First-principles data

* Si: silicon with 3 Si added, in charge state +2, structure cb96c0: PBEsol E_rel (start = 0) 1.50 eV